Computed values

Within r2SCAN meta-GGA, FrCm2F8 (C2/m) is found to have a calculated band gap of the insulating spin channel of 5.20 eV.
Within r2SCAN+rVV10, Cs3Cr2Se4 (C2/c) is found to have a calculated band gap of the insulating spin channel of 3.18 eV.